Computed values

r²SCAN run on amorphous InGaZnO4 of low density (4.75 g/cm³), O atom (neighbours Ga at 1.89 Å (which has 4 O), Zn at 2.00 Å (2 O), Zn at 2.13 Å (4 O), In at 2.21 Å (5 O); 2.5 Å from the defect) at an O vacancy (charge 0; the missing O was bonded to 2 In and 1 Zn; nearest metals Zn at 1.6 Å, In at 1.9 Å, In at 2.5 Å, Ga at 3.0 Å and Ga at 3.5 Å) (remark: not checked against measurements; a learned potential made the glass; with the core hole its sign may differ) finished: O 1s binding energy shift without final-state effects, relative to the O average in the defect-free film = 0.36 eV, initial-state O 1s core-level shift (CLS) from the same atom's binding energy in the pristine structure = 0.50 eV